Simulation summary

EAM (force field) run on Fe2PtPd (Pmmm) finished: average volume per atom = 13.0 Å³/atom